DFT results

| Formula | System | Theory | Remark | Result |
|---|---|---|---|---|
| bare NiAl(110) surface | surface Ni atom (bonded to 6 Al and 4 Ni, and to Al of the adsorbate; 0.2 Å below the adsorbate-free surface's top heavy atom) beside intact adsorbed AlMeCl2, adsorbed at an areal density of 1.08/nm² | r2SCAN ΔSCF on r2SCAN+rVV10 geometries | its lab check passed, but had no case like this | Ni 2p3/2 core-electron binding energy (CEBE) from EF on a scale anchored to one measured line 853.19 eV; nickel 2p3/2 core-electron binding energy shift (ΔCEBE) from the same level in the substrate 0.32 eV; initial-state component of the Ni 2p3/2 binding energy shift with respect to the substrate line 0.26 eV; ΔBE_final(Ni 2p3/2) vs. substrate peak 0.06 eV |
| bare (010) surface of NiSi (space group Pnma, b < a and b < c) | surface Ni atom (bonded to 4 Si, and to N of the adsorbate; level with the adsorbate-free surface's top heavy atom) beside reacted NF3 (split into N (on Ni and Si) and 3 × F (on Si)), adsorbed at an areal density of 0.89/nm² | r2SCAN ΔSCF on r2SCAN+rVV10 geometries | its lab check passed, but had no case like this; the thin slab distorts; the surface is metastable, as it has a lower form; its calibration, in a metal, may not carry over; other products may be lower | Ni 2p3/2 core-electron binding energy (CEBE) from EF on a scale anchored to one measured line 852.71 eV |